Computed values

silicon (Si), complex of an interstitial fluorine atom and a substitutional zinc atom, charge +1, spin 1, about Cs symmetry, nucleus: Si with 3 Si at 2.32 to 2.34 Å and 1 Zn at 2.42 Å, 4.2 Å from the atom with the most spin, mean of 2 alike
functional: PBEsol on HSE06 geometries
remark: the ground state is unsure; not fully relaxed; sensitive to the k-mesh
net spin on the atom (in its Voronoi cell): 0.145 electrons